First-principles data

BaMnAlF7 (C2/c) by r²SCAN+U → distance between the nearest aluminum and fluorine atoms 1.79 Å, distance between the nearest manganese and fluorine atoms 2.07 Å, distance between the nearest barium and fluorine atoms 2.68 Å
Pd6CuGa (P4/mmm, tetragonal) by r²SCAN → first-neighbor distance r(Pd–Pd) 2.72 Å, distance between the nearest palladium and copper atoms 2.73 Å, distance between the nearest palladium and gallium atoms 2.73 Å
Ca4PtSn3 (Pmm2, orthorhombic) by r²SCAN → distance between the nearest platinum and tin atoms 2.65 Å, first-neighbor distance r(Sn–Sn) 2.89 Å, distance between the nearest calcium and platinum atoms 3.03 Å, distance between the nearest calcium and tin atoms 3.16 Å
CaPd15Bi4 (P4/mmm, tetragonal) by r²SCAN → distance between the nearest palladium and bismuth atoms 2.81 Å, first-neighbor distance r(Pd–Pd) 2.84 Å, distance between the nearest calcium and palladium atoms 2.90 Å
Ta2NbW3Mo6 (Immm, orthorhombic) by r²SCAN → distance between the nearest tungsten and molybdenum atoms 2.75 Å, distance between the nearest niobium and molybdenum atoms 2.76 Å, distance between the nearest tantalum and molybdenum atoms 2.76 Å
BiInS2 (P21/m, monoclinic) by r²SCAN+rVV10 → distance between the nearest indium and sulfur atoms 2.56 Å, distance between the nearest bismuth and sulfur atoms 2.68 Å
NaSn2MoF8 (P-1, triclinic) by r²SCAN+U → distance between the nearest molybdenum and fluorine atoms 2.05 Å, distance between the nearest tin and fluorine atoms 2.08 Å, distance between the nearest sodium and fluorine atoms 2.18 Å
HfZrSi (Fmmm, orthorhombic) by r²SCAN → first-neighbor distance r(Si–Si) 2.62 Å, distance between the nearest hafnium and silicon atoms 2.80 Å, distance between the nearest zirconium and silicon atoms 2.82 Å
Hf5MoRu4 (P4/mmm) by r²SCAN → distance between the nearest hafnium and ruthenium atoms 2.78 Å, distance between the nearest hafnium and molybdenum atoms 2.84 Å
YZr2Zn (P4mm) by r²SCAN → distance between the nearest zirconium and zinc atoms 2.89 Å, distance between the nearest yttrium and zinc atoms 3.09 Å, first-neighbor distance r(Zr–Zr) 3.15 Å
C28H24N2O4S2 (P-1, triclinic) by r²SCAN+rVV10 → distance between the nearest hydrogen and nitrogen atoms 1.02 Å, distance between the nearest carbon and hydrogen atoms 1.08 Å, first-neighbor distance r(C–C) 1.21 Å, distance between the nearest oxygen and sulfur atoms 1.43 Å
Ag8Ga2Al3 (C2/m, monoclinic) by r²SCAN → distance between the nearest silver and aluminum atoms 2.53 Å, distance between the nearest silver and gallium atoms 2.58 Å
Tl2BiNpO6 (Fm-3m, cubic) by r²SCAN → distance between the nearest neptunium and oxygen atoms 2.02 Å, distance between the nearest bismuth and oxygen atoms 2.34 Å, distance between the nearest thallium and oxygen atoms 3.09 Å
Na2YMnO4 (C2/c, monoclinic) by r²SCAN+U → distance between the nearest manganese and oxygen atoms 1.95 Å, distance between the nearest yttrium and oxygen atoms 2.23 Å, distance between the nearest sodium and oxygen atoms 2.29 Å
Ba2CuAgAs2 (P-6m2, hexagonal) by r²SCAN+rVV10 → distance between the nearest silver and arsenic atoms 2.59 Å, distance between the nearest copper and arsenic atoms 2.59 Å, distance between the nearest barium and copper atoms 3.42 Å
Ti2PtAu (P4/mmm, tetragonal) by r²SCAN → distance between the nearest titanium and platinum atoms 2.77 Å, first-neighbor distance r(Au–Au) 2.85 Å
HfIrPdGa (I-4m2, tetragonal) by r²SCAN → distance between the nearest hafnium and iridium atoms 2.78 Å, distance between the nearest hafnium and palladium atoms 2.78 Å, distance between the nearest iridium and gallium atoms 2.78 Å
K4La3AcSe8 (R-3m, rhombohedral) by r²SCAN+rVV10 → distance between the nearest lanthanum and selenium atoms 3.03 Å, distance between the nearest actinium and selenium atoms 3.10 Å, distance between the nearest potassium and selenium atoms 3.30 Å
Cu2FeF6 (P21/c, monoclinic) by r²SCAN+U → distance between the nearest copper and fluorine atoms 1.89 Å, distance between the nearest iron and fluorine atoms 1.99 Å
ScHfNiSi2 (C2/m, monoclinic) by r²SCAN → distance between the nearest nickel and silicon atoms 2.26 Å, distance between the nearest scandium and silicon atoms 2.69 Å, distance between the nearest hafnium and silicon atoms 2.75 Å
LaSc2Co (P4/mmm) by r²SCAN → distance between the nearest scandium and cobalt atoms 2.74 Å, first-neighbor distance r(La–La) 3.25 Å
FeNi15Cu4 (P4/mmm, tetragonal) by r²SCAN → distance between the nearest iron and nickel atoms 2.47 Å, distance between the nearest nickel and copper atoms 2.47 Å, first-neighbor distance r(Ni–Ni) 2.47 Å
Hf3Zr3NiSn2 (P-62m, hexagonal) by r²SCAN → distance between the nearest hafnium and nickel atoms 2.59 Å, distance between the nearest zirconium and tin atoms 2.99 Å
Co3RhSb4 (P2/m, monoclinic) by r²SCAN → distance between the nearest cobalt and antimony atoms 2.55 Å, distance between the nearest cobalt and rhodium atoms 2.64 Å
Co2NiGa (Cmcm, orthorhombic) by r²SCAN → first-neighbor distance r(Co–Co) 2.41 Å, distance between the nearest nickel and gallium atoms 2.44 Å
DyTiGe (P4/nmm, tetragonal) by r²SCAN → distance between the nearest titanium and germanium atoms 2.75 Å, distance between the nearest dysprosium and germanium atoms 2.97 Å
AgZnSn (C2/m) by r²SCAN → first-neighbor distance r(Zn–Zn) 2.63 Å, first-neighbor distance r(Ag–Ag) 2.76 Å, distance between the nearest zinc and tin atoms 2.85 Å
CaLaPd2 (P4/mmm, tetragonal) by r²SCAN → distance between the nearest lanthanum and palladium atoms 3.10 Å, distance between the nearest calcium and palladium atoms 3.13 Å
NiPd14Cu (Amm2, orthorhombic) by r²SCAN → distance between the nearest nickel and palladium atoms 2.63 Å, distance between the nearest palladium and copper atoms 2.66 Å, first-neighbor distance r(Pd–Pd) 2.71 Å
VTe3 (P21/c) by r²SCAN+rVV10 → distance between the nearest vanadium and tellurium atoms 2.64 Å
K3NaHf2O6 (C2/m, monoclinic) by r²SCAN → distance between the nearest hafnium and oxygen atoms 2.12 Å, distance between the nearest sodium and oxygen atoms 2.40 Å, distance between the nearest potassium and oxygen atoms 2.56 Å
NbNiAuZn (P4mm, tetragonal) by r²SCAN → distance between the nearest nickel and zinc atoms 2.47 Å, distance between the nearest niobium and nickel atoms 2.66 Å, distance between the nearest gold and zinc atoms 2.77 Å